DFT results

[MACE-MPA-0 (machine-learned potential)] UCo2Ge2 [Cmmm], Sn substituting for Ge (site 1 of 2), 1 in 12: substitution energy = 1.1 eV
[HSE12] Rb2CdSn [Cmcm, orthorhombic]: computed largest energy gap near the Fermi level = 0.691 eV, computed E_LUMO − E_HOMO = 0.691 eV